HSE06+D3 predicts that Nd₃AlO₆ (neodymium aluminum oxide) (Cmc2₁) has a mass per unit volume of 6.46 g/cm3 and a formation energy ΔEcp relative to the most competing phases of 41 meV atom⁻¹.
DFT-r2SCAN predicts that Tb7MnI12 (R-3) has a mass per unit volume of 5.85 g/cm3 and a formation energy ΔEcp relative to the most competing phases of -11 meV atom⁻¹.
r2SCAN+U gives columbite NiNb₂O₆ a mass per unit volume of 5.61 g/cm3 and a formation energy ΔEcp relative to the most competing phases of -41 meV atom⁻¹.
DFT-r2SCAN gives LiAlSe₂ (lithium aluminum selenide) (Pna2₁) a mass per unit volume of 3.42 g/cm3, a formation energy ΔEcp relative to the most competing phases of -101 meV atom⁻¹ and a cohesive energy per atom of 3.82 eV/atom.
DFT-r2SCAN predicts that intermetallic Fe₇Co (Im3̄m) has a mass per unit volume of 8.09 g/cm3, a formation energy ΔEcp relative to the most competing phases of 8 meV atom⁻¹, a cohesive energy per atom of 4.73 eV/atom and a D(EF) of 0.74 per eV per atom.
DFT-r2SCAN predicts that Sr₂BeO₃ (strontium beryllium oxide) (C2/c) has a mass per unit volume of 4.38 g/cm3, a formation energy ΔEcp relative to the most competing phases of 83 meV atom⁻¹ and a cohesive energy per atom of 5.55 eV/atom.
r2SCAN+rVV10 predicts that TaBSe (R3̄m) has a mass per unit volume of 9.95 g/cm3, a formation energy ΔEcp relative to the most competing phases of -34 meV atom⁻¹, a cohesive energy per atom of 6.62 eV/atom and a D(EF) of 0.16 per eV per atom.
DFT-r2SCAN gives Sr3Ag (Pnma) a mass per unit volume of 3.58 g/cm3, a formation energy ΔEcp relative to the most competing phases of 0 meV atom⁻¹, a cohesive energy per atom of 2.21 eV/atom and a D(EF) of 0.81 per eV per atom.